polar Pca2₁ phase of ZrO₂ with 12.5 cat.% Al and 12.5 cat.% Ta, zero stress, one Zr₂₄Al₄Ta₄O₆₄ SQS supercell, best unconstrained minimum-energy path found for switching 32 f.u.
functional: r2SCAN+rVV10
remark: not checked against measurements
ferroelectric switching barrier: 3.5 meV per formula unit

amorphous In-Ga-Zn oxide (In:Ga:Zn = 1:1:4), O atom (neighbours Zn at 1.94 Å (which has 4 O), Zn at 1.95 Å (4 O), Zn at 2.01 Å (4 O), Zn at 2.02 Å (3 O); 2.6 Å from the defect) at an O vacancy (charge 0; the missing O was bonded to 1 In and 3 Zn; nearest metals Zn at 1.5 Å, Zn at 1.7 Å, In at 1.9 Å, Zn at 2.5 Å and Zn at 3.6 Å)
functional: LAK with a full core hole on r2SCAN geometries
remark: such values missed their lab check; a learned potential made the glass
O K-edge XAS onset shift vs. the same atom in the defect-free structure: -0.07 eV
change in oxygen K-edge X-ray absorption centroid energy from that of the same atom without the defect: -0.22 eV

uncharged 180° domain wall in a CuInP2S6-type monolayer of CuInP2S6, at +4% biaxial strain, started between two rows of mobile ions, two walls per 4 cells
functional: DFT-PBEsol
remark: not checked against measurements; the wall may be at a saddle, and functionals differ widely
DW energy EDW (negative if the striped state is preferred): -21.62 meV/Å
wall width (from the steepest gradient between rows): 5.4 Å
maximum polar displacement between domain walls normalized to the single-domain value: 1.03

O-site N dopant in low-density a-InGaZnO₄ (5.24 g/cc), O site, d(Zn–O) = 1.86, 1.89 Å and d(In–O) = 2.05 Å in the defect-free cell
functional: DFT (r2SCAN)
remark: a learned potential made the glass; not checked against measurements, and a related check on crystals missed; one site in one model
(+1/−1) defect level above the top of the valence band: 0.53 eV

adsorbed BF₃ on an isolated S-deficient MoS₂ monolayer, one out of every 16 upper-face S atoms being absent, undissociated, 0.72 molecules/nm²
functional: r2SCAN+rVV10
smallest interatomic distance between non-bonded adsorbate B and surface S atoms: 3.05 Å
maximum adsorption-induced B–F bond length change: 0.005 Å

a-In–Ga–Zn–O with cation ratio In:Ga:Zn = 1:2:1, Ga atom (with a share of the trapped electrons; neighbours O at 1.84, 1.86 and 1.89 Å; nearest metal In at 2.67 Å; 4.7 Å from the defect) at interstitial H (charge -1; as a hydroxyl; nearest metals Ga at 2.4 Å, In at 2.5 Å, Ga at 3.0 Å, In at 3.3 Å and Ga at 3.3 Å)
functional: DFT (r2SCAN)
remark: such values missed their lab check; a learned potential made the glass; metals trap two of the electrons, and in HSE06 such forms are almost never as stable as charge +1; includes a lasting rearrangement of the glass
⁷¹Ga quadrupolar coupling constant C_Q: -8.0 MHz
ηQ: 0.60

the reaction BHCl* → BCl* + H* on Ni(111)
functional: optB88-vdW//rev-vdW-DF2
remark: the same calculation in rev-vdW-DF2 missed its lab check
activation energy from the adsorbed reactant: 0.07 eV

oxygen vacancy with incorporated nitrogen near the interface between amorphous Al₂O₃ and the amorphous InGa₃Zn₂O₈ beneath it, 4.9 Å into the a-InGa₃Zn₂O₈ from interface 1
functional: DFT (r2SCAN)
remark: one site in one model; the glass itself may hold the carrier; includes a wider rearrangement of the stack; the same calculation in HSE06 missed its lab check
thermodynamic transition level ε(+2/+1) relative to the valence band maximum of amorphous InGa₃Zn₂O₈: 0.96 eV

otherwise H-saturated Ge(110) surface, gain peak (mostly the Ge-H stretch of GeH bonded to three Ge) in the infrared difference spectrum (after less before, reacting groups only, field normal to the surface, 20 cm-1 line width) of the step SiH2Cl2(g) → SiHCl2* + H* (at two bonded surface atoms (bare Ge and bare Ge)), in-plane cell area of 1.4 nm²
functional: r2SCAN+rVV10
remark: the product may have lower forms
harmonic frequency ω: 2063 cm⁻¹

ZrO₂ (monoclinic, P21/c) with an overall Y cation-site occupancy of 12.5%, a compensating O-site vacancy fraction of 3.12% and dopants filling in sequence consecutive cation planes parallel to the polar phase's ac plane, relaxed lattice, Zr₂₈Y₄O₆₂ simulation cell
functional: r2SCAN+rVV10
mean static dielectric constant at fixed strain: 19.3
average ion-clamped dielectric constant ε∞: 4.72
minimum principal value of the static relative permittivity tensor at fixed strain: 16.6
intermediate principal low-frequency dielectric constant at constant strain, ionic plus electronic: 20.4
highest principal component of the static clamped-strain permittivity: 21.0

MoHCp adsorbed on Mo(111)
functional: rev-vdW-DF2
nearest-neighbor distance from adsorbate Mo to surface Mo: 2.65 Å
shortest H–Mo bond length between adsorbate and surface: 1.98 Å
maximum Mo–C bond distance in the adsorbate: 2.37 Å
longest C-C bond length in the adsorbate: 1.44 Å
adsorbate Mo–H bond length: 1.93 Å

substitutional Ta on one Si site 1.4 Å below the Si-terminated NiSi₂(111) surface
functional: BEEF-vdW on rescaled rev-vdW-DF2 geometries
remark: the same calculation in rev-vdW-DF2 missed its lab check on pure metals
ΔE_sub (Ta from Ta(s), Si to Si(s)): 1.06 eV
segregation energy relative to the equivalent site 4.6 Å below the surface (negative if this site is favored): 0.25 eV

reaction cyclo[CCCHCHCH]* → CCHCHCHC* on Si-terminated C49-TiSi2(021) (axes a < c < b)
functional: rev-vdW-DF2
remark: this method missed its lab check; a much lower path may exist
activation energy from the adsorbed reactant: 1.50 eV

gaseous MoCpMe(CO)⁻, doublet, anion of: carbonyl(cyclopentadienyl)(methyl)molybdenum
functional: ωB97X-D3(BJ)
smallest molybdenum–carbon internuclear separation (central atom to ligand): 1.883 Å
largest Mo–C separation between centre and ligand: 2.424 Å
θ_C-Mo-C: 102 degrees
C-Mo-Cp angle (min.): 123 degrees
θ_max(C–Mo–Cp): 134 degrees

aqueous ligand substitution [VO₂(OH)₂]⁻ + C₂H₂O₄ → [VO₂(C₂O₄)(H₂O)]⁻ + H₂O, ligand, in any protonation state: oxalate
functional: ωB97M-V/SMD//B3LYP-D4 with 12 explicit outer waters plus a DLPNO-CCSD(T) correction found without them
remark: not checked against measurements, and ωB97M-V/SMD's mean absolute error on binding constants is 1.8 log units; a large T1 diagnostic
log10(Keq) at T = 25 °C: 10.5

pristine aluminum (111) substrate, O atom (bonded to 3 Al of the surface; one of 3 alike) of reacted O3 (split into 3 × O (on Al)), adsorption density 0.91 nm⁻²
functional: RPBE ΔSCF on r2SCAN+rVV10 geometries
remark: its lab check passed, but had no case like this; other products may be lower
O 1s core-level binding energy relative to EF (calibrated against one experimental peak): 531.04 eV